| compound | space group | case | measured | method | remark | theoretical E_gap [eV] |
|---|---|---|---|---|---|---|
| Mo2NiCuAl4 | No. 38 | - | - | r2SCAN+rVV10 | - | 0.00 |
| CaWO4 | I41/a | +3% biaxial strain in the (100) plane, other dimensions held | - | HSE | - | 5.60 |
| RbLi3Al4H4 | No. 6 | on the lattice of RbLi3Ga4H4 | - | ωB97X | - | 3.99 |
| NaCa2AlSe4 | No. 121 | - | - | HSE | - | 3.45 |
| Cr8Ru | I4/mmm | -3% biaxial strain in the (001) plane | - | GGA-PBEsol | - | 0.00 |
| C12H12N2S2 | No. 2 | at 3 GPa | - | HSE06+D3 | - | 3.16 |
| NbMn8Fe3 | No. 156 | - | - | GGA-PBEsol | doubtful | 0.00 |
| PtPdSi2 | P21/m | +3.6% biaxial strain in the (010) plane | - | r²SCAN | - | 0.00 |
| Nb2Ti3V4 | No. 164 | - | - | r²SCAN | - | 0.00 |
| ZnCdHg3S2Te3 | No. 6 | - | - | HSE | - | 0.00 |
| Ca2GeSb2 | No. 36 | - | - | HSE | - | 0.51 |
| Mo3CAs | No. 63 | +1.5% biaxial strain in the (001) plane, other dimensions held | - | HSE | - | 0.00 |
| WBi2 | No. 140 | - | - | r²SCAN | - | 0.00 |
| Hf3S3Se2Te | No. 156 | - | - | HSE03 | - | 0.00 |
| Np | No. 129 | +3% biaxial strain in the (001) plane | unstrained Np (β, P4/nmm): band gap 0 eV (metallic, no gap) | HSE | - | 0.00 |
| Ti5Ga | Cmmm | - | - | HISS | - | 0.00 |
| Cs2SO3 | P-3m1 | - | - | evGW@r2SCAN | - | 7.46 |
| Ti6CuGa2 | No. 189 | - | - | r²SCAN | - | 0.00 |
| CaRuAs | No. 129 | on the lattice of BaRuAs | - | rVV10 | - | 0.00 |
| CO2 | No. 166 | at 1.5 GPa | - | HSE06+D3 | - | 8.49 |
| Co2Ag3Cu3 | No. 38 | +1.5% shear strain between [010] and [001] | - | r²SCAN | - | 0.00 |
| CaZrSiGeO7 | No. 1 | -1.6% biaxial strain in the (001) plane | - | HSEsol | - | 6.38 |
| Hf3PdCoCuAl3 | P-6 | - | - | BEEF-vdW | - | 0.00 |
| YGe3 | No. 139 | - | - | HSE | - | 0.00 |